Computed values

## CaC2-type barium dioxide, Ba-site Sc, 8.33% Sc
r2SCAN+D3(BJ) results
net spin moment of the cell: 1 μB
largest spin moment on one atom: 0.653 μB

## In8P5As3 [Cm], Fe substituting for In (site 5 of 6), 1 in 16
DD-r2SCANH results
net spin moment of the cell: 5 μB
largest spin moment on one atom: 3.710 μB

## SbBO₃, Sb-site Zn in a sheet, 1 in 6
r2SCAN+D3(BJ) results
net spin moment of the cell: 1 μB
largest spin moment on one atom: 0.172 μB

## Ga₂Te₅ (digallium pentatelluride) [I4/m, #87], Te-site Nb (3-fold site), 1 in 20
LDA results
remark: doubtful: the moment doesn't fit the electron count, so bands are partly filled on this k-mesh
net spin moment of the cell: 0.849 μB
largest spin moment on one atom: 0.458 μB

## CsGdCdSe3 [Cmcm], Bi substituting for Cd, 1 in 6
mBEEF results
net spin moment of the cell: 41 μB
largest spin moment on one atom: 6.818 μB

## Ga₂B₃N₅ [Cm, #8], neutral vacancy on the N sublattice (site 2 of 5), 30-atom cell
r²SCAN results
net spin moment of the cell: 0.999 μB
largest spin moment on one atom: 0.173 μB

## InGa3N4 [P3m1], neutral Ga vacancy (site 1 of 6), 48-atom cell
r²SCAN results
net spin moment of the cell: 3 μB
largest spin moment on one atom: 0.600 μB

## ZrP₂O₆F₂ [P3̄, #147], neutral F self-interstitial, 33-atom cell
MVS results
remark: doubtful: the moment doesn't fit the electron count, so bands are partly filled on this k-mesh
net spin moment of the cell: 0.787 μB
largest spin moment on one atom: 0.087 μB

## NiIn₇Se₈ [Cm, #8], far pair
rVV10 results
remark: doubtful: the moment doesn't fit the electron count, so bands are partly filled on this k-mesh
net spin moment of the cell: 2.222 μB
largest spin moment on one atom: 0.635 μB

## Cu₃BaO₄ [Cmmm, #65], Cu-site Ag (site 2 of 2), 1 in 12
r²SCAN results
net spin moment of the cell: 3.994 μB
largest spin moment on one atom: 0.575 μB

## PbMnTeO₆ [P312, #149], neutral F at an interstitial site, 27-atom cell
r2SCAN+rVV10 results
remark: not the ground state
net spin moment of the cell: 8 μB
largest spin moment on one atom: 2.567 μB

## WSnCu₆Se₈ [F4̄3m, #216], Cu-site Mn, 1 in 24
GGA-PBEsol results
net spin moment of the cell: 3.92 μB
largest spin moment on one atom: 3.493 μB

## trirutile-type nickel tantalate, Ta-site Sb, 1 in 8
GAM results
net spin moment of the cell: 8 μB
largest spin moment on one atom: 1.557 μB

## ZrS3 [P21/m], I substituting for S (site 2 of 3), 1 in 24
mBJ results
remark: doubtful
net spin moment of the cell: 0.333 μB
largest spin moment on one atom: 0.127 μB

## ordered GaTe₀.₂₅Se₀.₇₅ [Pmn2₁, #31], Ga-site Ge (site 3 of 4), 1 in 16
LDA results
remark: doubtful
net spin moment of the cell: 0.183 μB
largest spin moment on one atom: 0.021 μB

## wurtzite BP [P63mc], Cr substituting for B, 1 in 36
GGA-PBEsol results
remark: doubtful: the moment doesn't fit the electron count, so bands are partly filled on this k-mesh
net spin moment of the cell: 2.778 μB
largest spin moment on one atom: 2.084 μB

## CdI2-type silicon(IV) sulfide, Si-site Mn, 1 in 9
LDA results
net spin moment of the cell: 3 μB
largest spin moment on one atom: 2.697 μB

## triclinic magnesium pyrovanadate, O-site As (site 2 of 7), 3.57% As
PBEsol+U results
net spin moment of the cell: 2.999 μB
largest spin moment on one atom: 1.065 μB

## BiRh₂Ba₃O₉ [P3̄m1, #164], neutral vacancy on the Ba sublattice (site 2 of 2), 30-atom cell
r²SCAN results
remark: doubtful: the moment doesn't fit the electron count, so bands are partly filled on this k-mesh
net spin moment of the cell: 7.876 μB
largest spin moment on one atom: 1.025 μB

## OsBa₂HO₆ [Cm, #8], neutral vacancy on the O sublattice (site 5 of 5), 30-atom cell
WC results
remark: not the ground state
net spin moment of the cell: 3 μB
largest spin moment on one atom: 0.985 μB

## AgCoY₂ [P4/mmm, #123], Co-site Al, 1 in 8
GGA-PBEsol results
remark: doubtful
net spin moment of the cell: 4.344 μB

## LuY₂La₃O₉ [P3m1, #156], O-site N (next to 2 La, 1 Lu and 1 Y), 11.1% N
r2SCAN+D3(BJ)-ATM results
net spin moment of the cell: 1 μB
largest spin moment on one atom: 0.755 μB

## In2Al5As7 [Cm], neutral In-on-As antisite (site 7 of 7), 42-atom cell
HLE17 results
net spin moment of the cell: 2.006 μB
largest spin moment on one atom: 0.344 μB

## Al₂InBP₄ [R3m, #160], neutral vacancy on the B sublattice, 32-atom cell
r2SCAN+D3(BJ)-ATM results
remark: doubtful: the moment doesn't fit the electron count, so bands are partly filled on this k-mesh
net spin moment of the cell: 1.176 μB
largest spin moment on one atom: 0.186 μB

## Li₂PtH₆ (lithium hexahydridoplatinate(IV)) [Fm3̄m, #225], Pt-site Ga, 1 in 8
r2SCAN+D3(BJ) results
net spin moment of the cell: 1 μB
largest spin moment on one atom: 0.115 μB

## Sr₃As₂ (tristrontium diarsenide) [C2/m, #12], As-site Sn, 1 in 14
r2SCAN+rVV10 results
net spin moment of the cell: 1 μB
largest spin moment on one atom: 0.337 μB

## anatase TiO2 [I41/amd], Rh substituting for Ti, 1 in 10
vdW-DF2 results
net spin moment of the cell: 1 μB
largest spin moment on one atom: 0.574 μB

## scheelite-type calcium molybdenum oxide, Ca-site Lu, 12.5% Lu
optPBE-vdW results
net spin moment of the cell: 0.983 μB
largest spin moment on one atom: 0.288 μB

## chalcopyrite cadmium germanium diphosphide [I4̄2d, #122], Cd-site Ti, 1 in 8
r²SCAN results
net spin moment of the cell: 2 μB
largest spin moment on one atom: 1.257 μB

## MgLa2GeO6 [R-3], Ca substituting for La, 1 in 8
TASK results
net spin moment of the cell: 0.990 μB
largest spin moment on one atom: 0.047 μB

## Ag2ZnCl4 [I-4], neutral Ag-on-Zn antisite, 35-atom cell
SOGGA11 results
net spin moment of the cell: 0.992 μB
largest spin moment on one atom: 0.170 μB

## ZnBe₃Se₄ [P4̄3m, #215], Se-site Bi, 1 in 32
r2SCAN+D3(BJ) results
net spin moment of the cell: 1 μB
largest spin moment on one atom: 0.179 μB